Computed values

According to r2SCAN+rVV10, chalcopyrite CdSiSb2 has an average volume per atom of 29.9 Å3/atom. According to r2SCAN, monoclinic La3AuC (space group C2/m, #12) has a La–C nearest-neighbor distance of 2.54 Å and a La–Au nearest-neighbor distance of 3.15 Å. According to r2SCAN+rVV10, BaNiSb (space group P213) has an absorptive part of the interband relative permittivity at 3 eV of 5.6 and an absorptive part of the interband relative permittivity at 5 eV of 6.2. According to r2SCAN, BaCaAs2O7 (space group P-1) has a principal EFG component Vzz at the Ba site of 11.8 ×10²¹ V/m², an EFG asymmetry parameter η at the Ba site of 0.84, a magnitude of CQ(Ba) of 67.1 MHz, a max. NQR freq. (Ba) of 37.3 MHz, a principal EFG component Vzz at the Ca site of 3.58 ×10²¹ V/m² and an EFG asymmetry parameter η at the Ca site of 0.28. According to r2SCAN+rVV10, monoclinic Ba2SrYSe4 (space group P2/m, #10) has a lightness in the CIE L*a*b* color space of 38, a CIELAB a* of -3, a b* value of -13 and a CIELAB chroma of 13. According to r2SCAN, SrAg2Al2 (space group I4/mmm) has a calculated band-gap energy of 0.00 eV. At the r2SCAN level, AgBSe2 (space group C2/c) shows a distance to the convex hull of 85 meV/atom, an energy of cohesion of 3.63 eV/atom and a theoretical density of 6.02 g/cc. According to r2SCAN with spin–orbit coupling, LuFeH5 (space group Cmcm) has a VB spin splitting of 0.00 meV, a k-linear spin-splitting coefficient of the valence band of 0.00 eV Å, a conduction band spin-splitting energy of 0.00 meV and a conduction-band spin-splitting coefficient α of 0.00 eV Å.